Formula; System; Method; Remark; ¹⁷O quadrupole coupling constant (C_Q) [MHz]; Quadrupole asymmetry parameter η
low-density a-InGaZnO4 (ρ = 5.24 g/cm³); "O atom (bonded to 2 In and 1 Ga; 2.82 Å from the defect) at an O vacancy (charge 0; the missing O was bonded to 2 Ga and 2 Zn; nearest metals Ga at 1.5 Å, Ga at 1.6 Å, Zn at 2.5 Å, Zn at 3.3 Å and Zn at 3.6 Å)"; r²SCAN; "such values missed their lab check; a learned potential made the glass"; 4.63; 0.54